DFT results

compound & symmetry & case & theory & remark & result \\
\hline
Ba3Sr3Bi2SbCl3 & Cm, No. 8 & - & DFT-r2SCAN & - & ΔH_f -1.79 eV atom⁻¹ \\
Ga2AlPSb2 & Cm, No. 8 & Te substituting for Sb (Te_Sb), 1 in 10 & WC & - & calculated maximum bandgap in the neighbourhood of the Fermi energy 0.601 eV; calculated highest occupied to lowest unoccupied eigenvalue gap 0.000 eV \\
La2PoH4 & R-3m, No. 166 & Sb substituting for Po (Sb_Po), 1 in 4 & r²SCAN+D4 & doubtful: it includes the strain energy of another functional's geometry & substitutional energy 1.50 eV \\
CaMgPt2Al (100) surface & I-4m2, No. 119 & 10.2 Å film & PET-OMat-S (machine-learned potential) & - & surface formation energy 0.98 J m⁻² \\
CaY3 & - & film with its surfaces parallel to the (0001) planes, about 11 Å thick ({0001} on the underlying hexagonal axes), with La for the outermost Ca & LDA+SOC & - & vacuum work function 3.51 eV \\
Al2Si2O7 (010) surface & P21/c, No. 14 & 14.0 Å film & DFT-PBEsol & - & VBM depth below vacuum 7.86 eV \\
MAX-phase V2GaC & - & - & BEEF-vdW & - & D(E) averaged from about 0.4 eV below to about 0.4 eV above E_F 0.613 states/eV per atom \\
Au2ZnGa2 & P63/mmc, No. 194 & Cu substituting for Au (Cu_Au), 1 in 12 & DFT-PBEsol & - & D(E) averaged from about 0.4 eV below to about 0.4 eV above E_F 0.358 states/eV per atom \\
W2Co3Pt4 (100) surface & C2/m, No. 12 & 12.1 Å film & DFT-HSE06 & - & magnetic moment 0.46 μ_B/atom \\
Np2Ni2In (100) surface & P4/mbm, No. 127 & 10.5 Å film & DFT-PBEsol & not the ground state; doubtful: the result may have an error that comes from the set-up or the analysis & largest atomic spin magnetic moment 3.509 μB \\
Si4CSn3 & P-4m2, No. 115 & - & rMS-RPBEl & - & D(E) averaged from about 0.4 eV below to about 0.4 eV above E_F 0.225 states/eV per atom \\
Fe3Co4Si & I4/mmm & neutral Co vacancy, 32-atom cell & DFT-PBEsol & - & D(E) averaged from about 0.4 eV below to about 0.4 eV above E_F 0.784 states/eV per atom; spin polarization P close to the Fermi level -47.90 %; total spin magnetic moment of the cell 52.86 μB; largest atomic spin magnetic moment 2.760 μB \\
TaCuGe & Pnma, No. 62 & - & DFT-r2SCAN & - & unit-cell edge length a 6.353 angstrom; b-axis lattice constant 3.712 angstrom; c lattice constant 7.413 angstrom \\
Ba2Ag3Sn5 & C222, No. 21 & La substituting for Ba (La_Ba), 1 in 6 & DFT-r2SCAN & - & unit-cell edge length a 7.156 angstrom; b-axis lattice constant 7.312 angstrom; c lattice constant 10.90 angstrom; average nearest-neighbor distance at the 17-coordinate dopant site 3.758 angstrom; ΔV_atom/V_atom -1.168 % \\
Rb3TlLa2In2O8 & C2/m, No. 12 & - & MACE-MPA-0 (machine-learned potential) & doubtful: the cell and its end members may not have kept one structure & enthalpy of mixing ΔH_mix from the P2/m end members Rb2LaInO4 and Tl2LaInO4 6.611 meV per atom \\
Zr2TiGeO8 (100) surface & Cmmm, No. 65 & 9.9 Å film & DFT (LDA) & - & VBM depth below vacuum 7.81 eV \\
Ti3MoC4 & I4/mmm & (100) surface, 8.6 Å film & DFT-PBEsol & - & surface formation energy 1.66 J m⁻² \\
Sc2In2GaN5 & R-3m, No. 166 & - & MN12-SX & - & calculated maximum bandgap in the neighbourhood of the Fermi energy 2.390 eV; calculated highest occupied to lowest unoccupied eigenvalue gap 2.390 eV \\
HfZrSn2S8 & I-4m2, No. 119 & neutral Hf-on-Sn antisite defect (Hf_Sn) (site 1 of 2), 24-atom cell, from the pure elements & rev-vdW-DF2 & doubtful: it includes the strain energy of another functional's geometry & E_f -2.57 eV \\
LaHCl2 & R3m, No. 160 & neutral Cl monovacancy (V_Cl) (site 2 of 2), 28-atom cell, from the pure elements & PET-OMat-S+D3(BJ) (machine-learned potential) & - & E_f 4.16 eV \\
BiO2 & C2/c & (001) surface, 9.3 Å film & vdW-DF2 & doubtful: it includes the strain energy of another functional's geometry & surface formation energy 1.01 J m⁻² \\
iridium diphosphide (IrP2) & P21/c, No. 14 & (010) facet, 11.6 Å film & DFT-HSE06 & doubtful: it includes the strain energy of another functional's geometry & surface formation energy 1.96 J m⁻² \\
Ti3InN & Cmmm, No. 65 & neutral N monovacancy (V_N), 30-atom cell, from the pure elements & DFT-PBEsol & - & E_f 5.01 eV \\
Al4PAs2Sb & Amm2, No. 38 & neutral P-on-Al antisite defect (P_Al) (next to 2 As and 2 P), 32-atom cell, from the pure elements & DFT-HSE06 & doubtful: it includes the strain energy of another functional's geometry & E_f 3.29 eV \\
CuNiO2 & C2/m & (100) surface, 7.2 Å film & r²SCAN+rVV10 & doubtful & surface formation energy 1.02 J m⁻² \\
A15 Nb3Rh & - & As substituting for Rh (As_Rh), 1 in 8 & DFT-PBEsol & - & D(E) averaged from about 0.4 eV below to about 0.4 eV above E_F 0.883 states/eV per atom \\
alpha-lithium magnesium nitride (110) surface & F-43m, No. 216 & 3.5 Å film & r²SCAN+rVV10 & - & VBM depth below vacuum 3.47 eV \\
Zr2InAl & I4/mmm, No. 139 & Fe substituting for Al (Fe_Al), 1 in 8 & DFT-PBEsol & - & substitutional energy 1.25 eV \\
Cr4InAlC2 (11-20) surface & P-6m2, No. 187 & 7.2 Å film & DFT-PBEsol & - & surface formation energy 2.47 J m⁻² \\
ZrPtSi & P-62m, No. 189 & - & DFT-PBEsol & without LO-TO splitting & highest optical phonon frequency at Γ 368 cm⁻¹ \\
barium indium oxide (Ba2In2O5) & C2/m, No. 12 & - & DFT-r2SCAN & doubtful & directional harmonic mean hole mass ⟨1/m_h*⟩⁻¹ 1.501 m_e \\
TiPt2Al & P4/mmm & neutral Ti vacancy, under -1% of biaxial strain in the (001) plane, 48-atom cell, from the pure elements & DFT-r2SCAN & - & E_f 1.71 eV \\